DFT results

Si2GeP3, nanosheet by LDA (remark: doubtful: the result may have an error that comes from the set-up or the analysis) → ionization energy 5.93 eV
rhombohedral ScGeBiTe4 (space group No. 160), nanosheet, 1 monolayer by LDA (remark: doubtful) → ionization energy 4.76 eV
(11-20) rhombohedral Y2ScAlO6 surface (space group No. 148), 10.9 Å thick film by PBEsol → ionization energy 6.03 eV
ZrNI (space group R-3m), sheet, 2 layers by PBE+D2 → ionization energy 5.06 eV
MoSeTe, neutral Te-on-Se antisite defect (TeSe) (site 1 of 2) in a sheet, 36 atoms per supercell by HSE06@PBE (remark: doubtful) → ionization energy 5.08 eV
Ge4STe2Se, nanosheet by LDA → ionization energy 4.32 eV
rhombohedral BiSbSeTe2 (space group No. 160), nanosheet, 1 monolayer by r2SCAN+D3(BJ) (remark: doubtful) → ionization energy 5.25 eV
(010) monoclinic InGa5As6 surface (space group No. 8), 6.1 Å thick film by PBEsol → ionization energy 5.07 eV
monoclinic Mo2Te3S (space group No. 8), nanosheet, 3-layer by HSE06@PBE (remark: doubtful) → ionization energy 4.14 eV
(11-20) trigonal Ga2NP surface (space group No. 156), 7.1 Å thick film by PBE → ionization energy 5.35 eV
lithium metaniobate (LiNbO3), (0001) surface slab, approximately 9 Å thick by HSE06@PBE → ionization energy 7.86 eV
chromium phosphorus tetrasulfide (CrPS4), nanosheet by LAK → ionization energy 6.30 eV
InTaS2Se2 (space group P21/c), (001) surface, 6.3 Å film by PBEsol → ionization energy 5.70 eV
Al3GaSe4, nanosheet by PBE+D3(BJ) (remark: doubtful) → ionization energy 5.67 eV
(100) monoclinic gallium sesquioxide surface, 11.9 Å thick film by PBE → ionization energy 6.99 eV
GaAlAs2 (space group P3m1), (11-20) surface, 6.0 Å film by HSE06 → ionization energy 5.81 eV
HfGeO4 (space group Cmmm), (100) surface, 9.9 Å film by PBE → ionization energy 7.62 eV
rhombohedral Sb2Se2Te (space group No. 160), nanosheet, 3-layer by LDA (remark: doubtful) → ionization energy 5.77 eV
YLuN2 (space group P4/mmm), (110) surface, 4.7 Å film by LDA → ionization energy 3.13 eV
monoclinic Sn4SeS3 (space group No. 6), nanosheet, 2-layer by rev-vdW-DF2 (remark: doubtful) → ionization energy 4.36 eV
(010) orthorhombic ZrSiN2F2 surface (space group No. 43), 7.4 Å thick film by PBEsol → ionization energy 5.94 eV
(11-20) rhombohedral NaNCO surface (space group No. 160), 5.2 Å thick film by HSE06@PBE → ionization energy 6.98 eV
hexagonal boron monophosphide (BP) (space group No. 194), nanosheet, 3-layer by rev-vdW-DF2 → ionization energy 5.33 eV
cubic cesium silicofluoride (Cs2SiF6) (space group No. 225), (110) surface plane, 12.5 Å thick film by HSE06@PBE → ionization energy 9.66 eV
(100) tetragonal PbFBr surface (space group No. 129), 4.1 Å thick film by rev-vdW-DF2 → ionization energy 7.03 eV
(11-20) trigonal GaAlP2 surface (space group No. 156), 5.8 Å thick film by PBEsol → ionization energy 5.73 eV
Ga6P3Sb2As (space group C2), (100) surface, 18.4 Å film by r²SCAN → ionization energy 5.05 eV
TiO2(B) (space group C2/m), (100) surface, 5.9 Å film by PBE → ionization energy 7.86 eV; vs observed: TiO2 (phase not stated): ionisation energy = 7.3 eV
LiInSe2 (space group Pna21), (010) surface, 12.6 Å film by HSE06@PBE → ionization energy 6.63 eV
Ga5P2As3 (space group Cm), (010) surface, 3.9 Å film by PBEsol → ionization energy 5.35 eV
(11-20) rhombohedral SnGe3 surface (space group No. 160), film thickness: 8.3 Å, termination: H by LDA → ionization energy 4.57 eV
(100) orthorhombic Ge2Si surface (space group No. 31), film thickness: 8.0 Å, termination: H by HSE06 → ionization energy 5.00 eV